{"formula": "PtSe2", "case": "sheet, -1.2% uniaxial strain in its plane, at right angles to a shortest lattice vector", "xc": "DFT-PBEsol", "E_vac − E_VBM [eV]": 5.63}
{"formula": "Zr₂S₃Se", "case": "freestanding sheet, cell parameters taken from Sn₂S₃Se", "xc": "DFT-PBE", "E_vac − E_VBM [eV]": 6.37}
{"formula": "Y₂S₃", "case": "freestanding sheet, cell parameters taken from Y₂Se₃", "xc": "DFT-PBE", "E_vac − E_VBM [eV]": 6.91}
{"formula": "BN", "case": "freestanding sheet", "xc": "SCAN", "E_vac − E_VBM [eV]": 6.05}
{"formula": "Sn2Ge2S3Te", "case": "sheet", "xc": "SCAN", "remark": "doubtful", "E_vac − E_VBM [eV]": 4.67}
{"formula": "BiAsSe₂Te", "case": "freestanding sheet, cell parameters taken from BiSbSe₂Te", "xc": "DFT-PBEsol", "remark": "doubtful", "E_vac − E_VBM [eV]": 5.74}
{"formula": "PbO", "case": "freestanding sheet", "xc": "DFT-PBE", "E_vac − E_VBM [eV]": 4.52}
{"formula": "MoSSe", "case": "freestanding sheet, -1.5% equibiaxial in-plane strain", "xc": "DFT-PBEsol", "E_vac − E_VBM [eV]": 5.53}
{"formula": "Zr₃Hf₂S₁₀", "case": "freestanding sheet", "xc": "RPBE", "E_vac − E_VBM [eV]": 6.38}
{"formula": "Bi₂Se₃", "case": "freestanding sheet", "xc": "DFT-PBEsol", "E_vac − E_VBM [eV]": 5.62}
{"formula": "Sn₂ZnO₃", "case": "freestanding sheet", "xc": "DFT (LDA)", "E_vac − E_VBM [eV]": 4.87}
{"formula": "W2S3Se", "case": "sheet", "xc": "optB88-vdW", "remark": "doubtful", "E_vac − E_VBM [eV]": 5.54}
{"formula": "HfSTe", "case": "freestanding sheet", "xc": "DFT-HSE06", "remark": "doubtful", "E_vac − E_VBM [eV]": 4.85}
{"formula": "La₂O₂Sb₂Se₃S", "case": "freestanding sheet", "xc": "revPBE+D3(BJ)", "remark": "doubtful", "E_vac − E_VBM [eV]": 4.72}
{"formula": "AlN", "case": "freestanding sheet", "xc": "DFT-PBE", "E_vac − E_VBM [eV]": 5.32}
{"formula": "Sn₂Ge₂SeTe₃", "case": "freestanding sheet, -0.8% equibiaxial in-plane strain", "xc": "DFT (LDA)", "remark": "doubtful", "E_vac − E_VBM [eV]": 4.06}
{"formula": "NbOBrI", "case": "sheet, -1.5% biaxial strain in its plane", "xc": "DFT-PBE", "E_vac − E_VBM [eV]": 5.33}
{"formula": "GeSe", "case": "sheet", "xc": "HSE06@PBE", "E_vac − E_VBM [eV]": 4.38}
{"formula": "InBr₃", "case": "freestanding sheet", "xc": "DFT-PBE", "E_vac − E_VBM [eV]": 7.36}
{"formula": "InBiSb₄Te₉", "case": "freestanding sheet, -0.8% equibiaxial in-plane strain", "xc": "DFT-PBEsol", "remark": "doubtful", "E_vac − E_VBM [eV]": 4.95}
{"formula": "WS2", "case": "sheet", "xc": "revPBE", "E_vac − E_VBM [eV]": 5.64}
{"formula": "ZnMgBr₄", "case": "freestanding sheet, cell parameters taken from MgCdBr₄", "xc": "DFT (LDA)", "E_vac − E_VBM [eV]": 7.39}
{"formula": "TiSnS4", "case": "sheet", "xc": "BLYP", "E_vac − E_VBM [eV]": 6.18}
{"formula": "W2Se3S", "case": "sheet, +1% biaxial strain in its plane", "xc": "r²SCAN+rVV10", "remark": "doubtful", "E_vac − E_VBM [eV]": 5.68}